DFT results

Pt2SbTe (R3m) was studied in r2SCAN+rVV10, where its unscreened plasma energy of free electrons equals 6.58 eV, its least unscreened plasma energy over polarisations equals 4.98 eV, its lowest plasmon equals 14.83 eV, its plasmonic quality −ε1/ε2 at 633 nm equals 0.71, its sunlight absorbed by an opaque piece equals 30 % and its daylight through a 10 nm film equals 26 %. erbium ruthenium silicide (ErRuSi) (Pnma, No. 62) was studied in DFT-r2SCAN, where its unscreened plasma energy of free electrons equals 3.03 eV, its least unscreened plasma energy over polarisations equals 2.08 eV, its lowest plasmon equals 17.89 eV, its sunlight absorbed by an opaque piece equals 49 %, its daylight through a 10 nm film equals 27 % and its width of hyperbolic range equals 0.00 eV. Within DFT-r2SCAN, Mg3Ag12Al (P4/mmm) is found to have a unscreened plasma energy of free electrons of 7.83 eV, a least unscreened plasma energy over polarisations of 7.53 eV, a lowest plasmon of 7.31 eV, a plasmonic quality −ε1/ε2 at 633 nm of 8.3, a sunlight absorbed by an opaque piece of 14 % and a daylight through a 10 nm film of 58 %. Within DFT-r2SCAN, Y6AsS5 (C2/m, No. 12) is found to have a unscreened plasma energy of free electrons of 5.57 eV, a least unscreened plasma energy over polarisations of 5.51 eV, a lowest plasmon of 2.52 eV, a width of clear window above plasmon of 0.19 eV, a plasmonic quality −ε1/ε2 at 633 nm of 3.5 and a sunlight absorbed by an opaque piece of 29 %. the Ba-Sn-Bi compound Ba3Sn9Bi2 (Immm, No. 71) was studied in DFT-r2SCAN, where its unscreened plasma energy of free electrons equals 3.71 eV, its least unscreened plasma energy over polarisations equals 2.21 eV, its lowest plasmon equals 11.27 eV, its plasmonic quality −ε1/ε2 at 633 nm equals 0.20, its sunlight absorbed by an opaque piece equals 35 % and its daylight through a 10 nm film equals 16 %. the La-Ag-Au compound La3AgAu2 (P4/mmm, No. 123) was studied in DFT-r2SCAN, where its unscreened plasma energy of free electrons equals 5.02 eV, its least unscreened plasma energy over polarisations equals 4.64 eV, its lowest plasmon equals 10.49 eV, its plasmonic quality −ε1/ε2 at 633 nm equals 0.21, its sunlight absorbed by an opaque piece equals 39 % and its daylight through a 10 nm film equals 33 %. Within DFT-r2SCAN, ZrTaRh2 (Amm2) is found to have a unscreened plasma energy of free electrons of 4.09 eV, a least unscreened plasma energy over polarisations of 2.93 eV, a lowest plasmon of 12.94 eV, a sunlight absorbed by an opaque piece of 43 %, a daylight through a 10 nm film of 19 % and a width of hyperbolic range of 0.00 eV. niobium aluminum carbide (Nb4AlC2) (Cmcm, No. 63) was studied in DFT-r2SCAN, where its unscreened plasma energy of free electrons equals 3.39 eV, its least unscreened plasma energy over polarisations equals 2.59 eV, its lowest plasmon equals 21.48 eV, its sunlight absorbed by an opaque piece equals 45 %, its daylight through a 10 nm film equals 23 % and its width of hyperbolic range equals 0.00 eV. Within DFT-r2SCAN, the V-Mn-Fe-Ru compound VMnFeRu (F-43m, No. 216) is found to have a unscreened plasma energy of free electrons of 2.56 eV, a lowest plasmon of 10.90 eV, a sunlight absorbed by an opaque piece of 35 %, a daylight through a 10 nm film of 11 % and a mean interband ε2 from 800 to 2500 nm of 59. lanthanum copper germanide (La2Cu5Ge3) (Ibam, No. 72) was studied in DFT-r2SCAN, where its unscreened plasma energy of free electrons equals 3.15 eV, its least unscreened plasma energy over polarisations equals 3.07 eV, its lowest plasmon equals 14.06 eV, its plasmonic quality −ε1/ε2 at 633 nm equals 0.18, its sunlight absorbed by an opaque piece equals 42 % and its daylight through a 10 nm film equals 37 %. lanthanum ruthenium silver nitride (La2RuAgN) (P4/mmm, No. 123) was studied in DFT-r2SCAN, where its unscreened plasma energy of free electrons equals 4.06 eV, its least unscreened plasma energy over polarisations equals 3.94 eV, its lowest plasmon equals 11.64 eV, its plasmonic quality −ε1/ε2 at 633 nm equals 0.19, its sunlight absorbed by an opaque piece equals 44 % and its daylight through a 10 nm film equals 29 %. Within DFT-r2SCAN, Ta3Sn (P4/mmm) is found to have a unscreened plasma energy of free electrons of 4.04 eV, a least unscreened plasma energy over polarisations of 3.76 eV, a lowest plasmon of 19.77 eV, a sunlight absorbed by an opaque piece of 43 %, a daylight through a 10 nm film of 19 % and a width of hyperbolic range of 0.00 eV.